DFT results

According to PBE, HfWTi₂O₈ (No. 115) (+2% biaxial strain in the (110) plane) has a magnetic moment of 0.12 μB/atom. According to r2SCAN, Ta₂CrC₃ (No. 164) has a magnetic moment of 0.35 μB/atom. At the PBE+U level, Li₄ScCo₃O₈ (No. 166) shows a magnetic moment of 0.00 μB/atom. At the rVV10 level, TiInP₂ (No. 123) (on the lattice of ScInP2) shows a magnetic moment of 0.11 μB/atom. According to PBEsol, BaCo2PAs (I4mm) has a magnetic moment of 0.11 μB/atom. According to vdW-DF-cx, Nb3MoS8 (P-6m2) has a magnetic moment of 0.00 μB/atom. According to PBEsol, Ce3In (Pm-3m) (+0.75% biaxial strain in the (110) plane) has a magnetic moment of 0.55 μB/atom. According to PBEsol, MnVAs₂Br₂ (No. 6) (at 0.5 GPa) has a magnetic moment of 0.65 μB/atom. At the LDA (VWN) level, Ru2Co (P63/mmc) (remark: doubtful) shows a magnetic moment of 0.28 μB/atom. According to LDA, manganese metagermanate ilmenite (-3.6% uniaxial strain along [0001]) has a magnetic moment of 0.00 μB/atom. At the r2SCAN level, ZrCr₂N₃ (No. 139) (remark: not the ground state) shows a magnetic moment of 0.96 μB/atom. According to PBEsol, TiFe₃N (No. 221) has a magnetic moment of 0.26 μB/atom. According to r2SCAN, KLiMnO2 (C2/m) has a magnetic moment of 0.00 μB/atom. At the vdW-DF-C09 level, MnHfO₂Br₂ (No. 25) (+2.4% uniaxial strain along [010]) shows a magnetic moment of 0.00 μB/atom. At the PBEsol level, wurtzite chromium(II) selenide shows a magnetic moment of 2.00 μB/atom. According to PBEsol, MnFe₂Pt₄Ni₅ (No. 25) (+3% uniaxial strain along [100]) has a magnetic moment of 1.18 μB/atom. At the PBE+U level, rhombohedral FeF3 (R-3c) (+3% biaxial strain in the (0001) plane, other dimensions held) shows a magnetic moment of 0.00 μB/atom. At the r2SCAN level, Fe₆CoPt (No. 123) (+1.6% biaxial strain in the (100) plane) shows a magnetic moment of 2.41 μB/atom. At the revTPSS level, Fe₃Co₂Pd (No. 123) shows a magnetic moment of 2.05 μB/atom. According to WC, HFeSe₂ (No. 58) has a magnetic moment of 0.29 μB/atom. At the PBE+U level, TlCr5O8 (Pmna) shows a magnetic moment of 1.21 μB/atom. According to r2SCAN, CaPdCoP₂ (No. 119) has a magnetic moment of 0.00 μB/atom. At the PBEsol level, IrCoSi (No. 6) shows a magnetic moment of 0.09 μB/atom. At the LDA+U level, H4CoO2BrCl (Cm) (spins alternating (001) planes) (remark: doubtful) shows a magnetic moment of 0.00 μB/atom.